Calculated properties

crystal  space group  system  method  harmonic average of the effective mass of holes over crystal directions [m_0]
tetragonal SnTiBa2O6  P4/mmm, tetragonal  under 8 GPa  PBE+U  1.051
WMoO6  Pmc21  +1% biaxial strain in the (001) plane  vdW-DF-C09  1.737